Calculated properties

CrBaS3 (P63/mmc, No. 194); GGA-PBEsol; unit cell dimension a 6.582 Å; cell length c 5.480 Å
MnTiGe (Ima2, No. 46), Sc replacing Ti (ScTi) (11-fold site), 1 of 12 replaced; GGA-PBEsol; unit cell dimension a 7.197 Å; unit cell dimension b 10.91 Å; cell length c 6.361 Å; average distance from the dopant site to its 11 nearest neighbors 2.746 Å; per-atom volume change ΔV/V_0 1.234 %
V2TaTiGe2 (P4mm, No. 99), Pb replacing Ta (Pb_Ta), 1 of 4 replaced; r²SCAN; unit cell dimension a 3.653 Å; cell length c 7.006 Å; average distance from the dopant site to its 5 nearest neighbors 2.786 Å; per-atom volume change ΔV/V_0 3.570 %
RhCu2Se4 (P2/m, No. 10), Br replacing Se (BrSe) (next to 2 Cu and 2 Rh), 1 of 16 replaced; r²SCAN; unit cell dimension a 6.082 Å; unit cell dimension b 3.795 Å; cell length c 6.726 Å; average distance from the dopant site to its 4 nearest neighbors 2.675 Å; per-atom volume change ΔV/V_0 2.864 %